We ran PBEsol on CuNb<sub>2</sub>O<sub>6</sub> (space group P-1, triclinic) (remark: not the ground state) and found that its Debye temperature Θ<sub>D</sub> from the average sound velocity is 448.0 K.
We ran EAM (force field) on Cu<sub>8</sub>Pt<sub>3</sub> (space group C2/m, monoclinic) and found that its Debye temperature Θ<sub>D</sub> from the average sound velocity is 280.6 K.
When YAlC (space group Cmcm, orthorhombic) is calculated with PBEsol, the Debye temperature Θ<sub>D</sub> from the average sound velocity is 541.8 K.
We ran PET-MAD-S 1.6 (machine-learned potential) on Al<sub>2</sub>B<sub>3</sub>As<sub>3</sub>Sb<sub>2</sub> (space group Imm2, orthorhombic) and found that its Debye temperature Θ<sub>D</sub> from the average sound velocity is 420.3 K.
We ran PET-OMAD-S (machine-learned potential) on Y4Sn3Si5 (space group C2) and found that its Debye temperature Θ<sub>D</sub> from the average sound velocity is 211.1 K.
We ran PBEsol on VMo2 (space group C2/m) and found that its Debye temperature Θ<sub>D</sub> from the average sound velocity is 462.4 K.
When Ca4Ag2AuBi (space group R-3m) is calculated with PBEsol, the Debye temperature Θ<sub>D</sub> from the average sound velocity is 198.3 K.
When Al<sub>3</sub>PAs<sub>2</sub> (space group C2/m, monoclinic) is calculated with PBEsol, the Debye temperature Θ<sub>D</sub> from the average sound velocity is 406.5 K.
When Rb<sub>2</sub>H<sub>2</sub>Te (space group C2/c, monoclinic) is calculated with PBEsol, the Debye temperature Θ<sub>D</sub> from the average sound velocity is 122.0 K.
When Ag<sub>2</sub>HgBr<sub>4</sub> (space group I-4, tetragonal) is calculated with PBEsol, the Debye temperature Θ<sub>D</sub> from the average sound velocity is 90.54 K.
When LaInZnSe<sub>3</sub> (space group P2<sub>1</sub>/m, monoclinic) is calculated with PBEsol, the Debye temperature Θ<sub>D</sub> from the average sound velocity is 189.7 K.
We ran MACE-MPA-0 (machine-learned potential) on Hf<sub>3</sub>ZnO (space group Cmcm, orthorhombic) and found that its Debye temperature Θ<sub>D</sub> from the average sound velocity is 299.9 K.